clean monoclinic HfO2(-111) surface, N atom (bonded to 2 H and C, and to Hf of the surface; donating an H bond to O) of intact adsorbed aniline, coverage 0.76 per nm²
functional: r2SCAN+rVV10
d_min(N–H): 1.02 Å
max. N-H bond distance: 1.03 Å
N–C bond length: 1.44 Å
N(adsorbate)-Hf(surface) bond distance: 2.44 Å
H-bond distance between its own H and the accepting O atom: 2.16 Å
vertical offset Δz from the highest non-H atom of the pre-adsorption surface: 1.1 Å

wurtzite AlN, Al-site vacancy (V_Al), charge -2, spin 1/2, about Cs symmetry, nucleus: N with 4 Al at 1.89 to 1.90 Å, 2.89 Å from the atom with the most spin, mean of 2 alike
functional: DD-PBE0 on HSE06 geometries
isotropic hyperfine parameter A_iso of ¹⁴N: 3.71 MHz
¹⁴N anisotropic hyperfine constant b (A∥ = a + 2b): 2.06 MHz
¹⁴N nuclear quadrupole coupling constant: -0.04 MHz
Voronoi atomic spin population ρ: 0.034 electrons

4H-SiC, C–O complex (C_Si–O_i), 4H polytype, charge 0, on the Si site with 4 C at 1.88 to 1.89 Å and the C site with 4 Si at 1.88 to 1.90 Å
functional: DFT-r2SCAN
C Bader charge (one atom, 3.5 Å from the defect center): -2.73 e
C Bader charge (one atom, 3.6 Å from the defect center): -2.76 e
C Bader charge (one atom, 3.7 Å from the defect center): -2.69 e
C Bader charge (one atom, 3.9 Å from the defect center): -2.70 e
Si Bader charge (one atom, 4.1 Å from the defect center): 2.73 e

Pt2Mo (Immm, #71)
functional: DFT-HSE06
remark: not checked against measurements; the lattice has imaginary phonons at 295 K in one or more functionals
Fermi surface area (both spin channels included): 35.5 Å⁻²
⟨vF⟩: 7.36 ×10⁵ m/s
g(EF), electronic density of states per atom at the Fermi level: 0.512 states/(eV atom)